With LDA, we obtain for a (010)-oriented ordered In0.25Ga0.25Al0.5Sb surface (space group Cm, monoclinic) (film 4.4 angstroms in thickness) a CBM depth below vacuum of 3.95 eV. With r2SCAN, we obtain for the point defect $\mathrm{Al_{Cu}}^{0}$ in tetragonal CoCuAl$_{2}$ (space group P4/mmm) (supercell of 32 atoms) a DOS near E$_{F}$ (about ±0.4 eV) of 0.245 states/eV per atom, a spin polarization near the Fermi level of 1.67 %, a total spin moment per cell of 4.963 μ_B and a highest spin moment of any atom of 0.807 μ_B. With PBEsol, we obtain for a (11$\bar{2}$0) slab of AlBN$_{2}$ (~7 Å thick, indexed on the ordered crystal's axes) a unit-cell parameter a of 4.675 Å, a lattice constant b of 4.942 Å, a ⟨d$_{NN}$⟩ of 1.592 Å and a thickness excluding van der Waals radii of 5.984 Å. Calculations on the point defect $\mathrm{Se_{Sb}}$ in hexagonal KHgSb (space group P6$_{3}$/mmc) (doped with 12.5% selenium) with RPBE (remark: doubtful: the moment doesn't fit the electron count, so bands are partly filled on this k-mesh) yield a calculated electronic gap between occupied and empty levels of 0.000 eV. With r2SCAN, we obtain for tetragonal HfO$_{2}$ (space group P4$_{2}$/nmc) (remark: doubtful: it includes the strain energy of another functional's geometry) a formation energy per atom of -3.87 eV atom⁻¹. In experiments on HfO2 (phase not stated), the formation enthalpy is -3.955 eV/atom (298.15 K, combustion calorimetry). Calculations on the (100) face of tetragonal RuCuAl$_{4}$ (space group I422) (thickness t = 11.9 Å) with PBEsol yield a DOS near E$_{F}$ (about ±0.2 eV) of 0.518 states/eV per atom. With MACE-MPA-0 (machine-learned potential), we obtain for monoclinic Pd$_{3}$Pt$_{2}$NiSi$_{3}$ (space group Pm) a formation energy per atom of -0.66 eV atom⁻¹. With PBE, we obtain for the (110) surface of cubic BaCl2 (space group Fm-3m) (15.5 Å film) an IP of 6.17 eV.